{"formula": "adsorbed CH₃C(O)₂CHC(CH₂)O on Rh(211)", "xc": "r²SCAN+rVV10//rev-vdW-DF2", "remark": "the same calculation in rev-vdW-DF2 missed its lab check; the slab's lower magnetic state isn't used", "formation energy taking CH₄(g), H₂O(g) and H₂(g) as reference states [eV]": 4.78}
{"formula": "Ru(CH₃C(CH)C(CH₂)CH₃) adspecies on (101̄5)-oriented Ru", "xc": "optB88-vdW//rev-vdW-DF2", "remark": "the same calculation in rev-vdW-DF2 missed its lab check", "formation energy E_f with respect to solid ruthenium and gaseous CH₄ and H₂ [eV]": 3.77}
{"formula": "ScCp adsorbed on Al/Sc-terminated Al3Sc(111) precovered with 13.8 Al per nm²", "case": "periodic surface cell of 1.16 square nanometres", "xc": "RPBE//rev-vdW-DF2", "remark": "the same calculation in rev-vdW-DF2 missed its lab check on clean surfaces", "formation energy E_f with respect to solid scandium and gaseous CH₄ and H₂ [eV]": 4.88, "E_ads − E_ads(clean surface), positive if weaker [eV]": 0.20}
{"formula": "self-trapped holes (a peroxide at charge +2) in amorphous In-Ga oxide (In:Ga = 3:1)", "case": "on atoms within a few Å of an O site at the top of the valence band, originally bonded to In at 2.01 Å, In at 2.09 Å, In at 2.11 Å, Fermi level at the conduction band minimum, against the perfect film", "xc": "DFT-HSE06", "remark": "a learned potential made the glass; not checked against measurements, and a related check on crystals missed; one site in one model", "energy required to form the defect in charge state +2 [eV]": 2.30}
{"formula": "adsorbed AlCl₂ on Mo(111)", "xc": "rev-vdW-DF2", "remark": "this method missed its lab check", "formation energy E_f with respect to solid aluminum and gaseous HCl and H₂ [eV]": -4.99}
{"formula": "surface-bound SiH₂CH₃ on silicon-terminated C54-TiSi₂(111)", "xc": "r²SCAN+rVV10//rev-vdW-DF2", "remark": "the same calculation in rev-vdW-DF2 missed its lab check", "formation energy taking CH₄(g), SiH₄(g) and H₂(g) as reference states [eV]": -0.30}
{"formula": "Ni(CH₃C(O)CHC(CH₂)O) adspecies on (111)-oriented Ni", "xc": "r²SCAN+rVV10//rev-vdW-DF2", "remark": "the same calculation in rev-vdW-DF2 missed its lab check", "formation energy relative to Ni(s), CH₄(g), H₂O(g) and H₂(g) [eV]": 5.52}
{"formula": "adsorbed BO on Ir(211)", "xc": "RPBE//rev-vdW-DF2", "remark": "the same calculation in rev-vdW-DF2 missed its lab check", "formation energy taking BH₃(g), H₂O(g) and H₂(g) as reference states [eV]": -2.00}
{"formula": "O vacancy near the SiO₂/4H-SiC(112̄0) interface", "case": "4.0 Å into the amorphous SiO2 from interface 2, at a site bonded to 2 Si, Fermi level at the VBM of 4H-SiC, against O2 molecules", "xc": "DFT-r2SCAN", "remark": "one site in one model; not converged with the cell's size; not checked against measurements", "formation energy of the +2 charge state [eV]": 5.26, "formation energy of the +1 charge state [eV]": 5.86}
{"formula": "O-site N dopant in amorphous InGaZnO (In/Ga/Zn = 2/1/2)", "case": "EF at CBM, vs. ½N₂ and ½O₂, original O-site coordination: 1 Ga (1.90 Å) + 3 Zn (2.05, 2.05, 2.05 Å)", "xc": "DFT-r2SCAN", "remark": "a learned potential made the glass; not checked against measurements, and a related check on crystals missed; one site in one model", "energy required to form the defect in charge state +1 [eV]": 4.08, "energy required to form the defect in charge state -1 [eV]": 4.19}
{"formula": "Cl on O's site in amorphous In-Ga-Zn oxide (In:Ga:Zn = 4:2:3)", "case": "at an O site originally bonded to In at 2.10 Å, In at 2.11 Å, In at 2.18 Å, Fermi level at the conduction band minimum, against ½Cl2 and ½O2", "xc": "DD-PBE0", "remark": "a learned potential made the glass; not checked against measurements; one site in one model; may include the glass's own relaxation; includes a lasting rearrangement of the glass", "energy required to form the defect in charge state -1 [eV]": 3.17}
{"formula": "F on O's site in amorphous In-Ga-Zn oxide (In:Ga:Zn = 3:1:2)", "case": "at an O site originally bonded to Ga at 1.80 Å, In at 2.07 Å, In at 2.24 Å, Fermi level at the conduction band minimum, against ½F2 and ½O2", "xc": "HISS", "remark": "a learned potential made the glass; not checked against measurements; one site in one model; the ion has left its site, so it's more like an interstitial near a neutral vacancy", "energy required to form the defect in charge state -1 [eV]": -0.03}
{"formula": "W(CO)3 adsorbed on W(110)", "xc": "RPBE//rev-vdW-DF2", "remark": "the same calculation in rev-vdW-DF2 missed its lab check", "formation energy relative to W(s), CH₄(g), H₂O(g) and H₂(g) [eV]": 5.00}
{"formula": "CH3C(CH)CH3 adsorbed on Si-terminated TaSi2(10-12)", "xc": "r²SCAN+rVV10//rev-vdW-DF2", "remark": "the same calculation in rev-vdW-DF2 missed its lab check", "formation energy w.r.t. CH₄(g) + H₂(g) [eV]": 2.86}
{"formula": "Mo(NH₂)(HF) on β-Mo₂N(001) with both Mo and N atoms in the terminating layer", "xc": "optB88-vdW//rev-vdW-DF2", "remark": "the same calculation in rev-vdW-DF2 missed its lab check; some starts fell apart, so it may be short-lived", "formation energy relative to Mo(s), HF(g), NH₃(g) and H₂(g) [eV]": -0.18}
{"formula": "a-In-Zn-O (In:Zn = 2:1) containing an Cl_i defect", "case": "at a site where it rests at charge -1 as a chloride ion, with Cl bonded to Zn at 2.38 Å, Zn at 2.39 Å, In at 2.67 Å, Fermi level at the conduction band minimum, against ½Cl2", "xc": "DD-PBE0", "remark": "a learned potential made the glass; not checked against measurements; one site in one model; includes a lasting rearrangement of the glass", "energy required to form the defect in charge state -1 [eV]": -0.32}